Calculated properties

compound  space group  method  bandwidth of hyperbolic dispersion [eV]  interband ε_2 averaged over 800–2500 nm
Sc6BS5  No. 12  r2SCAN  0.00  6.0
LaNi2Ga2  No. 129  r2SCAN  0.00  41
Mg5Pd6Sn  No. 65  r2SCAN  0.00  25
SrNiGa  No. 129  r2SCAN  0.00  26
Ta3Mo7  No. 12  r2SCAN  0.00  34
Fe4CoGa2  No. 166  r2SCAN  0.00  22
BaAgZn3  No. 42  r2SCAN  0.00  49
Fe2CoB2  Immm  r2SCAN  0.00  34